Calculated properties

## orthorhombic Na<sub>3</sub>PaS<sub>4</sub> (Cmmm)
r2SCAN shifted to the HSE06 gap results
RI at 589 nm (along a): 2.16
b-axis refractive index at 589 nm: 2.45
n<sub>c</sub>(589 nm): 2.38

## orthorhombic Ca<sub>2</sub>Ni<sub>2</sub>Ag (Immm)
r2SCAN results
N_3d(E<sub>F</sub>) of Ca in states/(eV·Ca atom): 0.20
N_3d(E<sub>F</sub>) of Ni in states/(eV·Ni atom): 0.42
N_4d(E<sub>F</sub>) of Ag in states/(eV·Ag atom): 0.053

## rhombohedral Ba<sub>2</sub>LaMg<sub>9</sub> (R-3m)
r2SCAN results
absorptive part of the interband relative permittivity at 0.5 eV: 95
absorptive part of the interband relative permittivity at 0.75 eV: 55
absorptive part of the interband relative permittivity at 1 eV: 39
absorptive part of the interband relative permittivity at 1.25 eV: 22
absorptive part of the interband relative permittivity at 1.5 eV: 19
absorptive part of the interband relative permittivity at 2 eV: 11

## orthorhombic Ni<sub>2</sub>IrZn (Cmmm)
r2SCAN results
N_3d(E<sub>F</sub>) of Ni in states/(eV·Ni atom): 0.82
N_5d(E<sub>F</sub>) of Ir in states/(eV·Ir atom): 1.07
N_3d(E<sub>F</sub>) of Zn in states/(eV·Zn atom): 0.013

## CsK2ZnF6 (P21/c)
HSE06 results
calculated minimum direct band gap: 1.13 eV

## monoclinic Ca<sub>4</sub>GaNbO<sub>8</sub> (P2<sub>1</sub>/c)
r2SCAN shifted to the HSE06 gap results
absorption threshold for vertical transitions at α = 1 μm⁻¹: 5.06 eV
calculated absorption onset energy minus bandgap: 0.09 eV
absorption threshold for vertical transitions at α = 10 μm⁻¹: 5.40 eV
direct contribution to the absorption coefficient at 589 nm: 0.00 per μm
ideal solar cell efficiency η (thickness L = 0.5 μm, direct absorption): 0.0 %

## tetragonal CaAu<sub>2</sub>Ge<sub>2</sub> (I4/mmm)
r2SCAN results
unscreened free-electron (Drude) plasma energy: 5.86 eV
minimum unscreened ħω_p over polarizations: 5.24 eV
ħω of the lowest plasmon: 13.93 eV
solar absorptance at zero transmittance: 43 %
visible transmittance T<sub>vis</sub> at a film thickness of 10 nm: 33 %
spectral extent of optical hyperbolicity: 0.00 eV

## monoclinic Be<sub>2</sub>Si<sub>2</sub>AsP<sub>3</sub> (C2)
r2SCAN results
average QTAIM atomic volume of Be: 2.4 Å^3
average QTAIM atomic volume of Si: 9.4 Å^3
average QTAIM atomic volume of As: 29.0 Å^3
average QTAIM atomic volume of P: 28.4 Å^3

## cubic Zr<sub>3</sub>Pt<sub>3</sub>As<sub>4</sub> (I-43d)
r2SCAN results
energy separation between the two highest valence bands: 0.00 eV

## IrSn2 (Cmce)
r2SCAN results
(ρλ)_max (worst transport axis): 59.6 ×10⁻¹⁶ Ω m²

## Y3Ni2Sn2 (Immm)
r2SCAN results
calculated band-gap energy: 0.00 eV

## rhombohedral LiLa<sub>2</sub>Al<sub>3</sub> (R-3m)
r2SCAN results
mean atomic volume: 22.7 Å³ per atom

## trigonal HgTe (P3<sub>2</sub>21)
r2SCAN+rVV10 results
energy separation between the two highest valence bands: 0.15 eV

## rhombohedral Cd<sub>2</sub>MnNpO<sub>6</sub> (R-3)
r2SCAN+U results
energy above the hull (EAH): 29 meV per atom
volumetric mass density: 7.78 g cm⁻³
formation energy per atom including spin-orbit coupling: -2.253 eV atom⁻¹

## tetragonal Y<sub>2</sub>Ni<sub>2</sub>Au (P4/mbm)
r2SCAN results
unscreened free-electron (Drude) plasma energy: 4.19 eV
minimum unscreened ħω_p over polarizations: 4.02 eV
ħω of the lowest plasmon: 11.17 eV
quasi-static Q<sub>LSPR</sub> (−ε<sub>1</sub>/ε<sub>2</sub>) at 633 nm: 0.27
solar absorptance at zero transmittance: 38 %
visible transmittance T<sub>vis</sub> at a film thickness of 10 nm: 25 %

## CuNiPtS4 (Imma)
r2SCAN results
S 3p orbital occupancy per atom: 4.6
DOS-weighted average of E − E<sub>F</sub> over occupied S 3p states: -4.14 eV

## monoclinic Gd<sub>3</sub>Pd<sub>7</sub>P<sub>4</sub> (C2/m)
r2SCAN results
calculated band-gap energy: 0.00 eV

## CsNpTaO6 (Imma)
r2SCAN results
formation energy: -2.98 eV atom⁻¹

## orthorhombic Y<sub>6</sub>Ni<sub>2</sub>Zn (Immm)
r2SCAN results
C<sub>44</sub>: 26.7 GPa
C<sub>55</sub>: 17.0 GPa
C<sub>66</sub>: 25.3 GPa

## orthorhombic MnCoAs<sub>2</sub> (Pnnm)
r2SCAN results
(ρλ)_max (worst transport axis): 14.2 ×10⁻¹⁶ Ω m²
charge-current spin polarization P<sub>j</sub>: 71 %

## orthorhombic La<sub>2</sub>Al (Pnma)
r2SCAN results
average La Bader charge: 0.82 e
average Al Bader charge: -1.64 e

## RbNaCd2Sb2 (P-3m1)
r2SCAN+rVV10 results
energy above the hull (EAH): 18 meV per atom
cohesive energy E<sub>c</sub>: 2.16 eV atom⁻¹
volumetric mass density: 5.24 g cm⁻³
formation energy per atom including spin-orbit coupling: -0.454 eV atom⁻¹

## tetragonal Zr<sub>4</sub>RuIr<sub>3</sub> (I4/mmm)
r2SCAN results
Drude plasma frequency: 4.21 eV
v<sub>F</sub>,rms: 4.56 ×10⁵ m/s
figure of merit ρ<sub>0λ</sub>: 13.5 ×10⁻¹⁶ Ω m²
minimum plasma energy ħω_p: 4.15 eV
Drude plasma energy (maximum over directions): 4.32 eV
figure of merit ρλ along the optimal transport axis: 12.4 ×10⁻¹⁶ Ω m²

## orthorhombic Ba<sub>2</sub>LaGaSe<sub>5</sub> (Cmc2<sub>1</sub>)
r2SCAN+rVV10 shifted to the HSE06 gap results
calculated absorption onset energy minus bandgap: 0.17 eV
absorption threshold for vertical transitions at α = 10 μm⁻¹: 3.61 eV
direct contribution to the absorption coefficient at 589 nm: 2.2 per μm
ideal solar cell efficiency η (thickness L = 0.5 μm, direct absorption): 22.1 %